First-principles data

Within r2SCAN+rVV10//rev-vdW-DF2, the reaction Ni(CH2CHCH2)Cp(g) + Si2H6(g) → NiSi2(s) + 4 C2H2(g) + 4 H2(g) (remark: this method missed its lab check, putting depositions too far uphill) is found to have a reaction energy (electronic) of 7.17 eV, a Gibbs reaction energy at 200 °C, all gases at 1 bar each of 2.68 eV, a Gibbs reaction energy at 300 °C, all gases at 1 bar each of 1.88 eV and a Gibbs reaction energy at 400 °C, all gases at 1 bar each of 1.06 eV.